Simulation summary

[DFT-PBE] S4 Se2 Sn1 Ta1 Zr1, two-dimensional (2D) nanosheet: density of states within about 0.4 eV of the Fermi energy = 0.267 states/eV per atom, ΔE_mix vs. isostructural 2D ZrTaSnS₆ and 2D ZrTaSnSe₆ = -0.327 meV atom⁻¹
[DFT-PBE] L11 PtCu: density of states within about 0.4 eV of the Fermi energy = 0.500 states/eV per atom
[DFT-PBEsol] Ta3Ti2C5 [C2/m], neutral C vacancy (site 3 of 3), 30-atom cell: density of states within about 0.4 eV of the Fermi energy = 0.299 states/eV per atom
[DFT-PBE] Au [Im-3m], Cd substituting for Au, 1 in 32 (remark: doubtful): density of states within about 0.4 eV of the Fermi energy = 0.294 states/eV per atom